Simulation summary

tetragonal PbTiO3 by r²SCAN (remark: signs depend on the cell's orientation) → d15 61.0 pC/N, d31 -16.6 pC/N, d33 105 pC/N [lab value: piezoelectric coefficient d15 = 62 pC/N (tetragonal (4mm), single crystal), piezoelectric coefficient d31 = -25 pC/N (tetragonal perovskite), piezoelectric coefficient d33 = 50 pC/N (298 K)]
AgInAl4Te8 (silver indium aluminum telluride) (C2) by r2SCAN+rVV10 and r2SCAN (remark: signs depend on the cell's orientation) → d14 -0.6 pC/N, d16 3.6 pC/N, d21 2.8 pC/N, d22 -1.3 pC/N, d23 -1.8 pC/N, d25 -1.5 pC/N
La2MgCrO6 (C2/m) by HSE06 → electronic dielectric constant 4.81, refractive index 2.19, birefringence δ 0.135, reflectance R (hν < E_g) 0.140, high-frequency polarizability α_∞ 15.7 Å³ per formula unit
LaMgAuP2 (lanthanum magnesium gold phosphide) (P3m1) by r²SCAN → shortest Au–P bond length 2.55 Å, shortest Mg–P bond length 2.55 Å, shortest La–P bond length 2.95 Å
CaCu2Si2 (calcium copper silicide) (I4/mmm) by r²SCAN → root-mean-square displacement of Ca along one axis at 298 K 0.081 Å, root-mean-square displacement of Cu along one axis at 298 K 0.089 Å, root-mean-square displacement of Si along one axis at 298 K 0.078 Å
Ca4Mg4Fe3H22 (calcium magnesium iron hydride) (P-43m), negative charge carriers (e⁻) by r2SCAN + spin-orbit coupling → Seebeck coefficient at 900 K and a carrier concentration of 1e+18 cm⁻³ -675 uV/K, Seebeck coefficient at 900 K and a carrier concentration of 1e+19 cm⁻³ -478 uV/K, Seebeck coefficient at 900 K and a carrier concentration of 1e+20 cm⁻³ -289 uV/K, Seebeck coefficient at 900 K and a carrier concentration of 1e+21 cm⁻³ -145 uV/K
Ba1 F7 Sb1 (P-1) by r²SCAN → ε_s 8
ZnIn2O4 (zinc indium oxide) (Pnma) by r²SCAN → specific heat capacity at constant volume c_V (T = 298 K) 0.389 kJ/(kg K)